Calculated properties

| Formula | Space group | Theory | Calculated smallest direct gap including spin–orbit coupling (SOC) [eV] |
|---|---|---|---|
| Ag₃TeS₃Cl | R3m | r2SCAN+rVV10 | 1.66 |